- L12 LaPd3 in Pm-3m, no. 221: r2SCAN meta-GGA E_f -0.82 eV per atom
- monoclinic cesium nickel palladium fluoride Cs2NiPd3F12 in C2/m, no. 12: r2SCAN+U shifted to the HSE06 gap n(0) 1.82, optical dielectric constant 3.32, RI at 589 nm 1.99, long-wavelength birefringence 0.193, birefringence Δn at 589 nm 0.350, direct absorption edge (α = 1 μm⁻¹) 2.49 eV
- monoclinic C6H7IO3 in P21, no. 4: r2SCAN+rVV10 hydrostatic pressure coefficient of the energy gap -260 meV/GPa, calculated ∂Eg/∂(ln V) 3.71 eV, calculated logarithmic volume derivative of the minimum direct bandgap 3.75 eV, B 14.3 GPa
- orthorhombic V(OH)F in P212121, no. 19: HSE06 hybrid DFT calculated minimum direct band gap 3.51 eV